DFT results

Q: What does G0W0@r2SCAN, before the exciton give for GaNaSSe (space group Cc, #9)?
A: The computed G0W0 band gap without excitonic effects is 3.90 eV.

Task: estimate the G0W0@r2SCAN, before the exciton result for Ac$_{2}$Rb$_{2}$S$_{3}$Se (space group P3m1, #156).
Answer: computed G0W0 band gap without excitonic effects 4.27 eV